[r2SCAN-L] Magnéli phase V9O17: spin polarization near the Fermi level = 97.55 %